DFT results

compound & system & functional & vertical IP [eV] & IE_ad [eV] \\
\hline
gaseous NMe3 & name: trimethylamine & ωB97M-V//ωB97X-D3(BJ) & 8.45 & 7.72 \\